Calculated properties

Q: What does DFT-r2SCAN give for Y₈RhSe₇ in Cmmm, orthorhombic?
A: The ρ_calc is 5.89 g/cm³, the energy above the convex hull of competing phases is 9 meV/atom, the cohesive energy per atom is 5.39 eV/atom and the electronic DOS g(EF) is 0.37 per eV per atom.

Task: estimate the DFT-HSE06 result for Li₃Ag₂Al₃Se₆Br₂ in I-43m, cubic.
Answer: calculated bandgap 3.29 eV